crystal; space group; system; method; remark; result; measured
monoclinic HfO8Ti2V; Pm, monoclinic; -; revTPSS; -; net moment 0.08 μB per atom; -
CdZn; -; (11-20) film, thickness of about 9 Å, with substitution of the outermost Cd by In; rSCAN; doubtful; work function 4.29 eV; -
monoclinic Ge2Si3; Cm, monoclinic; Sb substituting for Si (site 4 of 6), sublattice concentration 1/18; PET-OMAD-S (machine-learned potential); -; substitution energy 0.83 eV; -
rock-salt SnTe(110); -; film thickness 11.3 Å; PBE; -; surface energy 0.32 J/m²; -
hexagonal BN; P-6m2, hexagonal; sheet, layer count 5; rev-vdW-DF2; -; ionization potential 5.95 eV; -
rhombohedral SSb2Te2; R3m, rhombohedral; sheet, layer count 2; PBE0@PBE; doubtful; electron affinity 3.48 eV; -
tetragonal NdRh2Si2(100); I4/mmm, tetragonal; film thickness 8.0 Å; PBE; doubtful: it includes the strain energy of another functional's geometry; surface energy 1.85 J/m²; -
monoclinic C6NbTa2Ti3; P2/m, monoclinic; -; AM05; -; density of states within about 0.4 eV of the Fermi level 0.296 states/eV per atom; -
monoclinic Ge2Si2TiW; C2, monoclinic; -; MACE-MPA-0 (machine-learned potential); -; "shear modulus (Hill average) 116.3 GPa; Young's modulus (Hill average) 285.6 GPa; Poisson's ratio (Hill average) 0.228; longitudinal speed of sound in a polycrystal 6.337 km/s; transverse speed of sound in a polycrystal 3.763 km/s; elastic Debye temperature 507.7 K"; -
WC-type NV(11-20); P-6m2, hexagonal; film thickness 5.4 Å; PBEsol; -; work function 4.14 eV; NV (Fm-3m): work function 2.75 eV (thermionic emission)
YInScAlN4; Cm; -; PET-OMat-S (machine-learned potential); -; elastic Debye temperature 425.7 K; -
vacancy-ordered double perovskite Cl6Cs2Sn(111); -; film thickness 6.0 Å; PBEsol; -; calculated band gap 2.96 eV; bulk Cl6Cs2Sn (vacancy-ordered double perovskite, Fm-3m): band gap 3.9 eV
In; -; (001) film, thickness of about 12 Å, with substitution of the outermost In by Ag; LDA; doubtful; density of states within about 0.2 eV of the Fermi level 0.312 states/eV per atom; -
orthorhombic MoN2W(100); Imm2, orthorhombic; film thickness 5.7 Å; r²SCAN; doubtful; density of states within about 0.2 eV of the Fermi level 0.274 states/eV per atom; -
trigonal O8SnTi3; P3m1, trigonal; -; PBEsol; -; volume 25.4 Å³ per atom; -
1T-PtSe2; P-3m1, trigonal; neutral Se self-interstitial, 27 atoms/cell; optB88-vdW; -; density of states within about 0.4 eV of the Fermi level 0.376 states/eV per atom; -
Cs2PtC2; P-3m1; (11-20) surface, 11.5 Å film; r²SCAN; -; electron affinity 0.75 eV; -
tetragonal GaPt6Sn; P4/mmm, tetragonal; As substituting for Sn, sublattice concentration 1/4; optB88-vdW; doubtful: it includes the strain energy of another functional's geometry; substitution energy 1.27 eV; -
monoclinic Ga4S3Se; Cm, monoclinic; sheet, layer count 2; HSE03; doubtful; electron affinity 3.62 eV; -
barium monoferrite (BaFe2S4); I4/m; neutral Fe vacancy, 28-atom cell, from the pure elements; PBE; -; defect formation energy 3.02 eV; -
MgPb3; P-6m2; (11-20) surface, 3.5 Å film; PBEsol; -; calculated band gap 0.00 eV; -
SnGeS2; P21/m; sheet, 2 layers; r²SCAN; -; electron affinity 3.84 eV; -
B20 MnSi; -; -; PBEsol; -; "density of states within about 0.2 eV of the Fermi level 0.678 states/eV per atom; spin polarisation near the Fermi level -38.28 %; largest spin moment on one atom 0.963 μB"; ordered moment 0.4 μB (B20, for Mn, approximate, helical ordered state)
cubic Cd4Se3Te; P-43m, cubic; -; HSEsol; doubtful: it includes the strain energy of another functional's geometry; energy of mixing from CdTe and CdSe in the F-43m structure 11.96 meV/atom; -